Relaxed structures from a DFT study of N on Se's site at the Se core of the 30° Shockley partial in ZnSe (F-43m)

They can include metastable forms and reference structures, such as a clean host or a free molecule. Learned potentials proposed many of the starting structures, and made any amorphous part.

The defect in the dipole's cell (NSe287Zn288, charge -1), relaxed in r2SCAN:
576
Lattice="21.4935 -19.6491 0.9503 20.2659 19.6491 -1.1305 0 0 16.0278" pbc="T T T"
Se 11.012 9.364 -0.538
Zn 27.278 10.344 -0.524
Se 27.317 12.763 -0.483
Se 15.687 6.09 -0.379
Se 22.679 6.138 -0.35
Zn 24.971 7.004 -0.413
Se 17.991 9.373 -0.379
Se 24.973 9.44 -0.432
Zn 13.334 10.168 -0.44
Zn 20.307 10.202 -0.377
Se 13.36 12.649 -0.437
Se 20.319 12.654 -0.356
Zn 15.693 13.453 -0.365
Zn 22.644 13.491 -0.387
Zn 22.726 3.692 -0.269
Zn 17.997 6.911 -0.346
Se 22.677 15.935 -0.321
Zn 18.09 16.75 -0.274
Se 25.251 -0.429 -0.068
Zn 20.607 0.402 -0.083
Zn 27.493 0.465 -0.093
Zn 13.645 0.322 -0.028
Se 23.119 -3.69 0.096
Zn 18.429 -2.876 0.087
Zn 25.425 -2.888 0.122
Se 27.869 -6.959 0.249
Se 16.147 -3.699 0.15
Se 30.207 -3.635 0.231
Se 13.907 -6.961 0.329
Zn 30.19 -6.143 0.324
Zn 11.105 -3.013 0.361
Zn 9.292 -5.65 0.568
N 9.288 -3.719 0.563
Zn 32.56 -2.921 0.571
Se 37.239 -3.728 0.658
Zn 4.756 -2.9 0.753
Se 4.802 -0.434 0.846
Se 39.691 -0.436 0.802
Se 32.77 -0.421 0.852
Zn 2.554 0.411 0.949
Zn 37.418 0.409 0.853
Zn 9.396 0.28 1.034
Se 37.584 2.858 1.056
Zn 5.149 3.635 1.195
Zn 33.084 3.804 1.199
Se 33.065 6.217 1.266
Zn 30.744 0.671 1.4
Se 9.825 2.755 1.368
Se 30.756 3.035 1.449
Zn 7.525 6.877 1.398
Se 12.172 6.032 1.534
Zn 28.415 7.054 1.454
Se 28.411 9.47 1.464
Zn 26.102 13.535 1.504
Zn 12.175 3.514 1.588
Se 26.138 6.164 1.585
Zn 14.482 6.871 1.61
Se 14.498 9.352 1.571
Se 21.477 9.392 1.623
Zn 16.818 10.174 1.621
Zn 23.787 10.235 1.574
Se 16.845 12.641 1.638
Se 23.789 12.669 1.604
Se 16.954 2.838 1.723
Se 23.903 2.855 1.744
Zn 19.246 3.66 1.744
Zn 26.162 3.733 1.66
Se 19.191 6.115 1.663
Zn 21.493 6.945 1.65
Zn 19.173 13.468 1.653
Se 19.222 15.926 1.722
Zn 21.561 16.762 1.697
Se 21.789 -0.426 1.936
Se 28.713 -0.412 1.936
Zn 17.133 0.384 1.916
Zn 24.064 0.412 1.917
Se 14.871 -0.439 1.975
Se 24.263 -16.78 2.104
Zn 19.648 -15.953 2.131
Se 19.623 -3.689 2.098
Se 26.642 -3.683 2.147
Zn 14.892 -2.885 2.113
Zn 21.92 -2.879 2.085
Se 19.705 -13.501 2.206
Se 26.67 -13.533 2.226
Zn 22.033 -12.683 2.188
Se 22.046 -10.224 2.211
Zn 17.413 -9.391 2.248
Zn 24.369 -9.422 2.227
Se 17.382 -6.952 2.228
Se 24.359 -6.955 2.192
Zn 26.678 -6.161 2.237
Zn 19.683 -6.138 2.18
Se 12.624 -3.721 2.248
Zn 8.416 -2.965 2.158
Zn 28.964 -2.902 2.191
Zn 15.124 -12.638 2.289
Se 29.023 -10.275 2.316
Se 15.104 -10.211 2.325
Se 31.357 -6.964 2.348
Zn 12.717 -6.126 2.339
Zn 31.342 -9.46 2.401
Zn 10.442 -9.308 2.449
Se 10.402 -6.893 2.462
Zn 33.694 -6.191 2.512
Se 33.739 -3.706 2.577
Se 5.95 -3.707 2.688
Zn 36.096 -2.91 2.665
Se 36.234 -0.44 2.843
Zn 6.079 0.284 2.833
Zn 40.867 0.409 2.816
Se 8.254 -0.632 2.894
Se 1.38 -0.425 2.942
Zn 33.993 0.463 2.878
Zn 36.481 3.715 3.071
Se 6.291 2.785 3.191
Se 34.151 2.889 3.181
Zn 31.906 7.058 3.281
Zn 8.675 3.484 3.383
Se 8.678 6.022 3.406
Se 29.592 6.241 3.443
Zn 29.556 3.837 3.468
Zn 10.994 6.859 3.514
Se 11.009 9.358 3.466
Zn 27.245 10.28 3.481
Se 27.247 12.693 3.509
Se 13.439 2.792 3.634
Se 15.694 6.099 3.624
Zn 24.96 6.98 3.594
Se 17.996 9.378 3.627
Se 24.944 9.413 3.575
Zn 13.332 10.166 3.565
Zn 20.312 10.207 3.628
Se 13.359 12.647 3.57
Zn 15.692 13.453 3.641
Zn 22.652 13.5 3.613
Se 27.338 2.889 3.668
Zn 15.728 3.629 3.701
Zn 22.723 3.683 3.739
Se 22.669 6.128 3.657
Zn 18.003 6.917 3.658
Se 20.327 12.659 3.65
Se 22.714 15.945 3.675
Zn 18.089 16.75 3.734
Se 20.44 2.846 3.762
Se 11.448 -0.522 3.861
Se 18.322 -0.426 3.938
Se 25.252 -0.43 3.938
Zn 20.601 0.397 3.923
Zn 27.493 0.465 3.913
Zn 13.648 0.311 3.986
Se 20.775 -16.785 4.125
Zn 23.119 -15.964 4.108
Se 16.121 -3.688 4.13
Se 23.12 -3.691 4.102
Zn 18.412 -2.877 4.083
Zn 25.426 -2.89 4.129
Se 23.178 -13.501 4.188
Zn 18.569 -12.669 4.218
Zn 25.516 -12.704 4.219
Se 18.569 -10.223 4.246
Se 25.534 -10.231 4.235
Zn 20.884 -9.408 4.215
Se 20.863 -6.954 4.186
Zn 23.174 -6.151 4.188
Zn 16.197 -6.125 4.228
Se 30.208 -3.633 4.239
Se 16.248 -13.495 4.281
Zn 13.934 -9.383 4.335
Zn 27.864 -9.438 4.301
Se 13.906 -6.961 4.327
Se 27.868 -6.952 4.255
Zn 30.191 -6.141 4.332
Zn 11.54 -2.873 4.315
Se 11.611 -10.17 4.441
Zn 9.312 -6.111 4.53
Se 9.248 -3.718 4.493
Zn 32.56 -2.92 4.579
Se 37.238 -3.728 4.665
Zn 4.811 -2.88 4.691
Se 39.691 -0.435 4.808
Se 4.83 -0.423 4.855
Se 32.77 -0.42 4.86
Zn 2.569 0.406 4.949
Zn 37.418 0.41 4.86
Se 37.585 2.859 5.063
Zn 5.135 3.646 5.168
Zn 33.081 3.807 5.204
Se 33.06 6.221 5.267
Zn 30.744 0.671 5.406
Se 9.906 2.759 5.44
Zn 7.52 6.894 5.374
Se 30.754 3.035 5.456
Se 12.19 6.082 5.541
Zn 28.414 7.038 5.463
Se 28.41 9.454 5.472
Zn 26.113 13.512 5.523
Zn 12.21 3.594 5.588
Se 26.135 6.156 5.594
Zn 14.505 6.894 5.615
Se 14.506 9.369 5.578
Se 21.474 9.393 5.631
Zn 16.827 10.183 5.627
Zn 23.784 10.235 5.584
Se 16.85 12.649 5.644
Se 23.79 12.673 5.611
Se 16.954 2.844 5.729
Zn 26.162 3.725 5.667
Se 19.19 6.117 5.671
Zn 21.492 6.945 5.658
Zn 19.178 13.473 5.658
Se 19.233 15.93 5.724
Zn 21.576 16.766 5.688
Zn 10.288 0.262 5.765
Se 23.902 2.851 5.751
Zn 19.248 3.663 5.751
Se 21.787 -0.427 5.941
Se 28.712 -0.412 5.943
Zn 17.146 0.392 5.932
Zn 24.063 0.408 5.923
Se 14.886 -0.437 5.996
Se 24.26 -16.782 6.107
Zn 19.649 -15.953 6.137
Se 19.617 -3.688 6.096
Zn 21.916 -2.88 6.088
Se 19.705 -13.5 6.214
Se 26.666 -13.524 6.22
Zn 22.034 -12.683 6.195
Se 22.046 -10.224 6.218
Zn 24.37 -9.423 6.235
Se 24.358 -6.955 6.2
Se 17.379 -6.95 6.229
Zn 26.678 -6.162 6.247
Zn 19.682 -6.137 6.184
Se 26.641 -3.684 6.155
Zn 14.968 -2.879 6.154
Zn 28.962 -2.902 6.198
Zn 15.122 -12.638 6.295
Se 29.022 -10.264 6.315
Se 15.099 -10.21 6.328
Zn 17.409 -9.39 6.252
Zn 12.747 -6.148 6.347
Se 12.706 -3.733 6.305
Zn 31.346 -9.46 6.406
Se 31.359 -6.964 6.354
Zn 10.46 -9.377 6.48
Se 10.443 -6.963 6.527
Zn 33.695 -6.191 6.519
Se 33.74 -3.706 6.585
Zn 8.197 -2.881 6.566
Se 5.864 -3.706 6.722
Zn 36.098 -2.91 6.673
Zn 40.869 0.408 6.819
Se 8.227 -0.456 6.886
Se 1.385 -0.422 6.942
Se 36.234 -0.439 6.85
Zn 5.998 0.421 6.854
Zn 33.994 0.467 6.886
Zn 36.479 3.717 7.078
Se 6.285 2.869 7.19
Se 34.149 2.894 7.187
Zn 31.911 7.036 7.298
Zn 8.682 3.607 7.371
Se 8.672 6.094 7.401
Zn 29.555 3.831 7.477
Se 29.592 6.235 7.454
Zn 11.006 6.873 7.531
Se 11.014 9.369 7.477
Zn 27.248 10.268 7.49
Se 27.243 12.689 7.527
Se 13.449 2.822 7.64
Se 15.695 6.106 7.635
Zn 24.961 6.979 7.601
Se 17.994 9.38 7.635
Se 24.944 9.413 7.583
Zn 13.337 10.172 7.575
Zn 20.31 10.207 7.637
Se 13.363 12.652 7.578
Zn 15.697 13.456 7.649
Zn 22.65 13.495 7.625
Se 27.337 2.885 7.677
Zn 15.748 3.641 7.716
Zn 22.725 3.684 7.746
Se 22.669 6.128 7.664
Zn 18.005 6.921 7.668
Se 20.325 12.659 7.658
Se 22.688 15.942 7.69
Zn 18.1 16.75 7.74
Se 20.442 2.848 7.769
Se 11.458 -0.475 7.941
Se 18.334 -0.426 7.949
Se 25.25 -0.431 7.946
Zn 20.609 0.4 7.932
Zn 27.492 0.462 7.921
Zn 13.696 0.379 7.988
Se 20.778 -16.785 8.131
Zn 23.121 -15.963 8.115
Se 23.114 -3.69 8.108
Zn 18.441 -2.875 8.1
Zn 25.422 -2.89 8.135
Se 23.181 -13.501 8.194
Zn 18.566 -12.667 8.224
Zn 25.522 -12.708 8.225
Se 25.536 -10.233 8.242
Zn 20.881 -9.407 8.221
Se 20.86 -6.952 8.193
Zn 23.171 -6.15 8.194
Zn 16.21 -6.133 8.241
Se 16.157 -3.696 8.162
Se 30.207 -3.634 8.245
Se 16.245 -13.492 8.288
Se 18.565 -10.22 8.252
Zn 13.941 -9.392 8.348
Zn 27.868 -9.448 8.313
Se 13.918 -6.969 8.343
Se 27.869 -6.958 8.263
Zn 30.19 -6.142 8.338
Zn 11.539 -2.879 8.312
Se 11.624 -10.196 8.472
Zn 9.297 -6.133 8.556
Se 9.26 -3.721 8.613
Zn 32.56 -2.92 8.586
Se 37.246 -3.725 8.671
Zn 4.758 -2.864 8.748
Se 39.696 -0.435 8.814
Se 4.819 -0.412 8.856
Se 32.769 -0.42 8.866
Zn 37.421 0.41 8.866
Zn 2.556 0.413 8.959
Zn 9.389 0.255 9.052
Se 37.585 2.858 9.068
Zn 5.135 3.658 9.203
Zn 33.082 3.807 9.217
Se 33.062 6.22 9.289
Zn 30.744 0.671 9.416
Se 9.822 2.748 9.38
Zn 7.527 6.879 9.416
Se 30.755 3.035 9.466
Se 12.17 6.035 9.55
Zn 28.415 7.04 9.472
Se 28.411 9.456 9.483
Zn 12.173 3.518 9.606
Se 26.136 6.157 9.601
Zn 14.482 6.873 9.626
Se 14.499 9.355 9.586
Se 21.473 9.391 9.639
Zn 16.82 10.176 9.637
Zn 23.782 10.231 9.595
Se 23.785 12.668 9.621
Zn 26.107 13.508 9.555
Se 16.957 2.842 9.74
Zn 26.162 3.726 9.676
Se 19.191 6.116 9.678
Zn 21.492 6.944 9.667
Se 16.848 12.643 9.652
Zn 19.176 13.47 9.668
Se 19.233 15.928 9.738
Zn 21.576 16.764 9.718
Se 23.902 2.852 9.759
Zn 19.25 3.662 9.761
Zn 17.142 0.388 9.934
Zn 24.065 0.409 9.932
Se 14.88 -0.435 9.995
Se 21.789 -0.427 9.952
Se 28.712 -0.412 9.95
Se 24.26 -16.778 10.116
Zn 19.65 -15.953 10.143
Se 19.622 -3.688 10.118
Zn 21.92 -2.88 10.101
Se 19.706 -13.501 10.218
Se 26.667 -13.516 10.237
Zn 22.034 -12.683 10.2
Se 22.045 -10.224 10.223
Zn 24.369 -9.422 10.24
Se 17.382 -6.95 10.246
Se 24.358 -6.955 10.205
Zn 19.684 -6.137 10.195
Se 26.641 -3.683 10.16
Zn 14.96 -2.882 10.161
Zn 28.962 -2.902 10.205
Zn 15.122 -12.637 10.306
Se 29.024 -10.273 10.331
Se 15.101 -10.21 10.344
Zn 17.411 -9.39 10.263
Zn 26.677 -6.161 10.251
Se 12.694 -3.721 10.314
Zn 31.343 -9.458 10.416
Se 31.358 -6.963 10.362
Zn 12.747 -6.135 10.352
Zn 10.462 -9.372 10.498
Se 10.443 -6.957 10.546
Zn 33.695 -6.19 10.526
Se 33.74 -3.705 10.591
Se 5.846 -3.715 10.745
Zn 36.098 -2.91 10.677
Zn 8.162 -2.842 10.692
Zn 40.87 0.407 10.828
Se 36.236 -0.44 10.855
Zn 6.025 0.347 10.874
Zn 33.995 0.463 10.891
Se 8.236 -0.468 10.991
Se 1.387 -0.423 10.956
Zn 36.482 3.715 11.085
Se 6.269 2.828 11.207
Se 34.153 2.889 11.195
Zn 31.907 7.058 11.313
Zn 8.675 3.471 11.406
Se 8.677 6.014 11.421
Zn 29.556 3.838 11.486
Se 29.592 6.242 11.464
Zn 10.991 6.856 11.532
Se 11.008 9.355 11.481
Zn 27.247 10.279 11.501
Se 27.25 12.694 11.543
Se 13.431 2.784 11.649
Se 15.69 6.095 11.639
Zn 24.961 6.98 11.609
Se 17.994 9.376 11.642
Se 24.946 9.413 11.591
Zn 13.331 10.164 11.58
Zn 20.311 10.206 11.646
Se 13.359 12.646 11.584
Zn 22.652 13.499 11.638
Se 27.339 2.889 11.685
Zn 15.721 3.624 11.717
Se 22.67 6.128 11.672
Zn 18 6.915 11.674
Se 20.327 12.659 11.666
Zn 15.692 13.452 11.655
Se 22.71 15.944 11.711
Zn 18.089 16.749 11.745
Se 20.441 2.846 11.778
Zn 22.723 3.684 11.754
Se 11.438 -0.538 11.887
Zn 20.602 0.398 11.939
Zn 27.493 0.465 11.929
Se 18.324 -0.426 11.956
Se 25.253 -0.43 11.954
Zn 13.637 0.302 12.005
Se 20.775 -16.785 12.138
Zn 23.118 -15.962 12.124
Se 23.12 -3.691 12.117
Zn 18.42 -2.876 12.113
Zn 25.427 -2.89 12.144
Se 23.178 -13.5 12.201
Zn 18.57 -12.669 12.231
Zn 25.515 -12.702 12.236
Se 25.533 -10.229 12.25
Zn 20.885 -9.408 12.228
Se 20.864 -6.954 12.201
Zn 23.175 -6.152 12.202
Se 16.131 -3.688 12.185
Se 16.249 -13.494 12.295
Se 18.57 -10.223 12.259
Zn 27.864 -9.437 12.316
Se 27.868 -6.951 12.269
Zn 16.2 -6.125 12.251
Zn 30.191 -6.14 12.346
Se 30.208 -3.633 12.252
Zn 13.934 -9.379 12.357
Se 13.908 -6.957 12.355
Zn 11.546 -2.879 12.384
Se 11.615 -10.172 12.501
Zn 9.315 -6.108 12.592
Zn 32.561 -2.92 12.592
Se 9.255 -3.713 12.707
Se 37.239 -3.729 12.677
Zn 4.8 -2.869 12.803
Se 39.692 -0.436 12.82
Se 4.817 -0.416 12.888
Se 32.77 -0.421 12.873
Zn 37.418 0.409 12.873
Zn 2.556 0.409 12.976
Se 37.586 2.858 13.076
Zn 5.126 3.653 13.204
Zn 33.084 3.805 13.221
Se 33.066 6.217 13.29
Zn 30.745 0.672 13.422
Zn 7.52 6.891 13.388
Se 9.894 2.723 13.458
Se 30.756 3.035 13.472
Zn 28.416 7.056 13.481
Se 28.415 9.472 13.492
Zn 12.192 3.571 13.606
Se 12.184 6.065 13.556
Se 26.139 6.165 13.609
Zn 14.497 6.884 13.631
Se 14.502 9.361 13.592
Se 21.477 9.393 13.647
Zn 16.822 10.178 13.642
Zn 23.788 10.237 13.605
Se 23.794 12.673 13.63
Zn 26.114 13.527 13.578
Se 16.948 2.838 13.743
Zn 26.163 3.733 13.683
Se 19.188 6.115 13.685
Zn 21.491 6.945 13.674
Se 16.846 12.644 13.659
Zn 19.173 13.47 13.673
Se 19.221 15.927 13.741
Zn 21.56 16.764 13.715
Zn 10.272 0.204 13.819
Se 23.904 2.855 13.766
Zn 19.241 3.66 13.766
Zn 17.134 0.385 13.947
Zn 24.064 0.412 13.938
Se 14.875 -0.447 14.01
Se 21.79 -0.426 13.956
Se 28.714 -0.412 13.958
Se 24.253 -16.78 14.125
Se 19.624 -3.689 14.119
Zn 21.92 -2.879 14.106
Zn 19.65 -15.953 14.152
Se 19.707 -13.501 14.227
Se 26.663 -13.519 14.241
Zn 22.035 -12.683 14.21
Se 22.047 -10.224 14.232
Se 17.382 -6.951 14.249
Se 24.359 -6.956 14.215
Zn 19.683 -6.138 14.201
Se 26.642 -3.683 14.169
Zn 14.908 -2.892 14.196
Zn 28.964 -2.901 14.212
Zn 15.124 -12.636 14.311
Se 29.022 -10.266 14.328
Se 15.103 -10.209 14.347
Zn 17.412 -9.39 14.267
Zn 24.37 -9.423 14.251
Zn 26.678 -6.162 14.261
Zn 31.344 -9.462 14.42
Se 31.358 -6.965 14.368
Zn 12.717 -6.122 14.36
Se 12.645 -3.718 14.399
Zn 10.448 -9.304 14.526
Zn 33.694 -6.192 14.532
Se 10.415 -6.894 14.614
Se 33.739 -3.707 14.598
Zn 36.097 -2.911 14.685
Se 5.923 -3.702 14.783
Zn 40.862 0.409 14.835
Se 8.22 -0.526 14.943
Se 36.236 -0.441 14.863
Zn 6.013 0.387 14.893
Zn 33.995 0.463 14.899
Zn 8.356 -3.014 15.026
Se 1.374 -0.424 14.963
Zn 36.481 3.715 15.092
Se 6.288 2.847 15.204
Se 34.152 2.889 15.202
Zn 31.909 7.05 15.311
Zn 8.679 3.596 15.381
Se 8.67 6.087 15.413
Zn 29.556 3.837 15.491
Se 29.593 6.241 15.468
Zn 11.004 6.867 15.544
Se 13.43 2.783 15.652
Se 27.339 2.889 15.691
Zn 15.726 3.618 15.728
Se 20.444 2.851 15.782
Se 11.423 -0.567 15.971
Se 18.331 -0.426 15.961
Se 20.775 -16.785 16.148
Zn 23.119 -15.963 16.136
Se 23.18 -13.501 16.211
Zn 18.569 -12.668 16.238
Zn 25.522 -12.71 16.248
Zn 20.884 -9.408 16.235
Se 20.863 -6.954 16.208
Zn 23.173 -6.15 16.209
Se 16.248 -13.494 16.301
Se 18.569 -10.222 16.266
Se 25.536 -10.235 16.259
Zn 27.868 -9.449 16.327
Zn 16.196 -6.136 16.256
Zn 13.94 -9.378 16.362
Se 11.624 -10.183 16.486
